SrMoO3 (Imma) / PBEsol+DMFT / calculated band gap 0.00 eV